DFT results

| Compound | Symmetry | Theory | E_f [eV per atom] |
|---|---|---|---|
| BaPtSn3 | I4mm | r²SCAN | -0.7 |